Calculated properties

AuSc3O6 (space group P-1) was studied in HSE06, where its calculated least direct gap equals 3.71 eV, its calculated band gap with spin-orbit coupling equals 3.61 eV, its density equals 6.22 g/cm³ and its energy above competing phases equals 39 meV/atom. Within r2SCAN+rVV10, IrGeAs (space group Pmn21) is found to have a calculated least direct gap of 0.55 eV.